Simulation summary

## Cs3NaRe6(CN)6Se8 (Pmn21)
HSE06 hybrid DFT results
theoretical bandgap: 2.80 eV

## LaY6Sc (P4/mmm)
r2SCAN meta-GGA results
average QTAIM atomic volume of La: 37.8 Å³
average QTAIM atomic volume of Y: 31.3 Å³
average QTAIM atomic volume of Sc: 36.9 Å³

## Sc6As3P2Se (C2/m)
r2SCAN meta-GGA results
stiffness coefficient c11: 208 GPa
stiffness coefficient c12: 37.9 GPa
stiffness coefficient c13: 40.7 GPa
stiffness coefficient c22: 180 GPa
stiffness coefficient c23: 68.9 GPa
stiffness coefficient c33: 175 GPa

## Cd(H2PO2)2 (cadmium hypophosphite) (C2/c)
r²SCAN+rVV10 results
average QTAIM atomic volume of Cd: 14.7 Å³
average QTAIM atomic volume of H: 9.7 Å³
average QTAIM atomic volume of P: 4.8 Å³
average QTAIM atomic volume of O: 16.4 Å³

## Ag2TeO4 (silver tellurate) (C2/m)
HSE06 hybrid DFT results
theoretical bandgap: 0.69 eV

## NaTbSe2 (R-3m)
r²SCAN+rVV10 results
in-plane (ab) hole effective mass: 0.59 m₀
hole effective mass along the c axis: 2.3 m₀

## Zn8Ga (I4/mmm)
r2SCAN meta-GGA results
plasma frequency ω_p: 10.41 eV
Fermi velocity v_F (rms): 14.8 ×10⁵ m/s
ρλ: 7.05 ×10⁻¹⁶ Ω m²
minimum plasma frequency: 10.32 eV
largest principal plasma frequency: 10.60 eV
resistivity scaling figure of merit ρλ for the best axis: 6.75 ×10⁻¹⁶ Ω m²

## Pd12Sn3As (P4/mmm)
r2SCAN meta-GGA results
unscreened Drude plasma energy: 2.29 eV
minimum principal-axis bare plasma energy ħω_p,min: 1.67 eV
LSPR quality factor −ε′/ε″ (λ = 633 nm): 0.23
percentage of solar radiation absorbed by an opaque slab: 35 %
luminous transmittance T_lum for a 10 nm thin film: 14 %
width of the hyperbolic frequency range: 0.00 eV